DFT results

When GePb2SiC3Sn (space group Pmm2, no. 25) is calculated with DFT (r2SCAN), the mean Pb–neighbor distance (2 nearest neighbors) is 2.306 angstrom.
We ran MEAM (force field) on MgLi2 (space group Cmcm, no. 63) and found that its mean atomic volume is 20.7 Å^3/atom.
When Al4W (space group I4/m, no. 87) is calculated with PET-OMat-S (machine-learned potential), the mean atomic volume is 15.4 Å^3/atom.
When a 2H-AlN(10-10) slab (5.4 Å thick film) is calculated with DFT (PBEsol), the electron affinity is 3.18 eV. In the lab, AlN (wurtzite, P63mc) shows an electron affinity of 1.9 eV (298 K).
When B substituting for Sn in Sn3SiGe4 (space group P-43m, no. 215) (1/12 substitution) is calculated with PET-OMat-S (machine-learned potential), the energy of substitution is 0.98 eV.
When a 2D sheet of Ge2SSe (space group Pmc21, no. 26) (1-layer-thick film) is calculated with DFT (LDA), the hole effective mass mh* harmonically averaged over directions is 0.301 m0.
When PtCo2Fe3 (space group P4/mmm, no. 123) is calculated with DFT (PBE), the density of electronic states g(E) within roughly 0.2 eV on either side of the Fermi level is 0.730 states/eV per atom, the spin polarization near the Fermi level is -57.04 %, the modulus of rigidity (Hill average) is 82.70 GPa, the VRH Young's modulus is 217.1 GPa, the single-crystal elastic constant C11 is 291.4 GPa and the single-crystal elastic constant C12 is 108.6 GPa.
When AlAg (space group P-3m1, no. 164) is calculated with PET-OMat-S (machine-learned potential), the E_form is -0.04 eV per atom.